DFT results

r²SCAN with HSE06 band edges + a hydrogenic model with r²SCAN's band mass run on luzonite Ga0.75Al0.25As [P-43m, No. 215], Be_Al, alloy with ordered site occupancies (remark: this method missed its lab check) finished: (−/0) thermodynamic transition level above the valence band edge = 0.04 eV, (−/0) thermodynamic transition level below the conduction band edge = 1.63 eV
hybrid DFT (HSE06) run on α-quartz SiO2 [P3221], Ga on Si's site next to S on O's site, in its lowest form at each charge (remark: not checked against measurements) finished: (0/+) thermodynamic transition level above the valence band edge = 1.92 eV